Simulation summary

- AlN(10-10), with one NH2 on each top Al and one H on each top N, surface N atom (bonded to 2 H and Al, and to Al of the adsorbate; donating 2 H bonds to N; level with the adsorbate-free surface's top heavy atom) beside the adsorbed product of the step N-AlMeCl* + NH3 → N-AlCl(NH2)* + CH4 (earlier: AlMe2Cl monomer binds at N-H and loses Me as CH4), coverage 1.08 per nm²: r²SCAN ΔSCF on r²SCAN+rVV10 geometries (remark: its lab check passed, but had no case like this; the product may have lower forms) N 1s binding energy (referenced to the vacuum level of the adsorbate-free surface, calibrated to one measured line) 402.84 eV, N 1s chemical shift referenced to the substrate's own N 1s line 1.98 eV, initial-state N 1s chemical shift referenced to the substrate signal 0.91 eV, N 1s XPS shift due to final-state effects, measured from the substrate's own peak 1.07 eV
- amorphous Si₃N₄ surface with 4.3 NH₂ and 4.3 NH groups per nm², surface N atom (bonded to 3 Si; 3.6 Å below the adsorbate-free surface's top heavy atom) beside intact adsorbed Sn(NMe2)4, surface coverage 0.86 nm⁻²: PBEsol ΔSCF on r²SCAN+rVV10 geometries (remark: its lab check passed, but had no case like this; one small patch, and a learned potential made the glass; the surface is metastable, as it has a lower form; partly dissociated, with a bond stretched by over 18%; a bond of the surface opens) N 1s binding energy (referenced to the vacuum level of the adsorbate-free surface, calibrated to one measured line) 401.34 eV, N 1s chemical shift referenced to the substrate's own N 1s line 0.18 eV